## bare Co(0001), intact adsorbed CoCp(CO)2, coverage 1.19 per nm²
r2SCAN on r2SCAN+rVV10 geometries results
work function of the adsorbate-covered surface: 4.14 eV

## Ru(0001) with 1 ML of H in fcc sites, intact adsorbed AlH3(NMe3), adsorption density 0.99 nm⁻²
r2SCAN on r2SCAN+rVV10 geometries results
work function of the adsorbate-covered surface: 3.28 eV